DFT results

- Mg2CdZnO4 (I-42m): HSE06 computed E_gap 2.99 eV